compound & space group & case & observed & theory & remark & theoretical minimum direct band gap [eV] \\
\hline
HgZnSe2 & R3m, No. 160 & - & - & r2SCAN0 & - & 1.462 \\
BSe & R3m & - & - & DD-r2SCANH & - & 4.158 \\
LiSrP & P-6m2, No. 187 & - & - & HSE06 & - & 1.766 \\
Pb3HgTe4 & C2/m, No. 12 & - & - & LAK & doubtful: the gap is so narrow that the bands may be crossed or inverted & 0.604 \\
Ga2SSe2 & Imm2 & +2% biaxial strain in the (001) plane & - & HSE06 & - & 2.395 \\
Li3MoO3F3 & R3, No. 146 & - & - & DD-r2SCANH & - & 7.690 \\
Cd2Zn3Se3TeS & Cm & on the lattice of Mg2Zn3Se3TeS & - & HSE06 & - & 1.536 \\
Ag3VSe4 & P-43m, No. 215 & - & - & AM05 & - & 0.776 \\
Ca2AlBiO6 & I4/m, No. 87 & - & - & r2SCAN0 & - & 4.217 \\
3R-WS2 & - & - & smallest direct gap = 2.06 eV (3R, 77 K, A exciton transition energy, exciton binding not added) & LDA & - & 1.909 \\
CaPbF6 & R-3, No. 148 & - & - & vdW-DF-cx & - & 3.909 \\
RbHg2InSe4 & I222, No. 23 & - & - & HSE06 & - & 2.410 \\